Mo3Mn3B8 [Pmm2]
functional: r²SCAN
remark: the magnetic order is undecided
net magnetic moment: 0.00 μB per atom

InMg2AgS4 (100) surface [Cm]
functional: r²SCAN
remark: may be polar
surface energy: 0.57 J/m²

TiYSbO6 [P312]
functional: r²SCAN
formation energy: -2.84 eV per atom

V2TiO4 [Imma]
functional: r2SCAN+U
volume: 11.1 Å³ per atom

CuScAs2O7 [C2]
functional: r²SCAN
shear modulus: 38 GPa
Young's modulus: 103 GPa

Ba3(BO3)P [P63/mmc], (11-24) surface
functional: r²SCAN
surface energy: 0.66 J/m²

Y2B4C [Immm]
functional: Meep, on r2SCAN
wire-grid extinction ratio at 365 nm: 19.4 dB
wire-grid transmittance at 365 nm: 66 %

Cu2ThSi2 [I4/mmm]
functional: r²SCAN
density: 8.35 g/cm³
energy above competing phases: -77 meV/atom
cohesive energy: 5.21 eV/atom
states at Fermi level: 0.27 per eV per atom

SrH2Cl4 [Fdd2]
functional: HSE
computed band gap: 6.95 eV

ordered CeSb0.8As0.2 [I4/mmm]
functional: r2SCAN+rVV10
largest atomic moment: 1.02 μB
magnetisation: 0.00 T
size of the spin polarisation at Fermi level: 0.00 %
lead of parallel spins over the best other order: -10 meV per magnetic atom

zirconium carbosulfide MAX phase (10-11) surface [P6_3/mmc]
functional: GGA-PBEsol
surface energy: 2.14 J/m²

Ti3GeO8 [C222]
functional: PBEsol, with the gap widened to HSE06's
electronic permittivity with the gap widened to HSE06's: 5.0
static permittivity with the gap widened to HSE06's: 29.1

CaAuIn2 [Cmcm], (041) surface
functional: r2SCAN+rVV10
surface energy: 0.97 J/m²

Ir6Bi4O19 [I23]
functional: r²SCAN
remark: the magnetic order is undecided
net magnetic moment: 0.06 μB per atom

Sc2SiTe [P63/mmc], temperature: 300
functional: r²SCAN
remark: without scattering by electrons; metallic, and in good metals electrons carry most of the heat; the lattice part leaves out scattering by electrons, so may be too high
lattice thermal conductivity in its best direction at 300 K by the Boltzmann equation in r2SCAN: 8.07 W/(m K)
mean lattice thermal conductivity with one isotope of each element at 300 K by the Boltzmann equation in r2SCAN: 8.29 W/(m K)
lattice thermal conductivity along a at 300 K by the Boltzmann equation in r2SCAN: 8.07 W/(m K)
lattice thermal conductivity along b at 300 K by the Boltzmann equation in r2SCAN: 8.07 W/(m K)
lattice thermal conductivity along c at 300 K by the Boltzmann equation in r2SCAN: 7.70 W/(m K)

Si2Te [P2/c]
functional: HSE06 with spin-orbit coupling
band gap by HSE06 with spin-orbit coupling: 0.20 eV
inversion energy by HSE06 (negative if inverted): 1.31 eV
topological band gap by HSE06: 0.00 eV

CuTi2Sb3 (001) surface [P-4m2]
functional: GGA-PBEsol
work function: 4.44 eV

ordered Mg0.75Hg0.25S [P-43m]
functional: an independent-particle absorption spectrum (r2SCAN, shifted to HSE06's gap)
computed height of the onset of absorption above the band gap: 0.01 eV

ordered Mg0.6Hg0.4Se [I-4m2]
functional: DD-r2SCANH with spin-orbit coupling
computed band gap: 1.69 eV

Zr8O3N2 (310) surface [C2/m]
functional: r²SCAN
surface energy: 1.92 J/m²

Al5As3Se3 [Pmm2]
functional: r2SCAN+rVV10
bulk modulus: 55 GPa

B2 CoAl [Pm-3m]
functional: r2SCAN+rVV10, with independent particles
film's extinction coefficient k at 193 nm: 1.95
film's refractive index n at 193 nm: 2.46

AlCo4Zr [F-43m]
functional: r²SCAN
volume: 13.0 Å³ per atom

InZnLiF6 [P321]
functional: Boltzmann equation in r2SCAN
share of the lattice thermal conductivity that is tunnelling between modes at 300 K by the Boltzmann equation in r2SCAN: 34.00 %
ratio of the best direction's lattice thermal conductivity to the worst's at 300 K by the Boltzmann equation in r2SCAN: 1.14
lattice thermal conductivity in its worst direction at 300 K by the Boltzmann equation in r2SCAN: 1.70 W/(m K)
mean width of the phonons, as a share of their frequency, at 300 K by the Boltzmann equation in r2SCAN: 5.40 %
mean lattice thermal conductivity at 300 K by the Boltzmann equation in r2SCAN: 1.78 W/(m K)